{"compound": "FeSi2", "space_group": "Cmce", "method": "PBEsol+DMFT", "largest persistent d-electron local moment in the paramagnet [μ_B]": 0.000, "largest instantaneous d-shell magnetic moment [μ_B]": 1.573}
{"compound": "ordered In₀.₅Ga₀.₅BN₂", "space_group": "#121", "method": "r2SCAN", "elastic constant C13 [GPa]": 168.3, "elastic constant C33 [GPa]": 461.5, "elastic constant C44 [GPa]": 156.6, "Poisson's ratio (Hill)": 0.254, "theoretical Vickers hardness (Hv, empirical model) [GPa]": 21.55, "longitudinal wave velocity of the polycrystalline aggregate [km s⁻¹]": 8.571}
{"compound": "Ac2SeTeF2", "space_group": "P-3m1", "method": "r2SCAN", "ΔHf [eV per atom]": -3.3}
{"compound": "In2Al2PAs3", "space_group": "Cmm2", "system": "-1.5% biaxial strain in the (001) plane", "method": "HSE03", "calculated minimum direct band gap [eV]": 1.569}